Calculated properties

When the initial uptake of (2,4-dimethylpentadienyl)(ethylcyclopentadienyl)ruthenium after the inhibitor acetylacetone (enol) (100 Pa; a layer with a one-molecule gap in each cell wherever it stays) on bare Ru(0001) surface relative to amorphous SiO2 with 4.1 OH nm⁻² (under 10 Pa of precursor) is calculated with transition-state theory on r²SCAN+rVV10 (no better than guessing on published processes) (remark: this method missed its lab check on sticking probabilities; first steps on ideal surfaces, not a film's selectivity; one patch of a glass that a learned potential made; the limits are for a further step that takes 1 s or no time; the slab has a lower form; this approach missed its lab check on selectivity; uptake on Ru(0001) may be too high; uptake on SiO2 is rough), the lower limit of the common logarithm of the Ru(0001)-to-SiO2 uptake-rate ratio at 150 °C is 0.0 and the log10(uptake rate on Ru(0001) / uptake rate on SiO2) at 150 °C, upper limit is 7.8.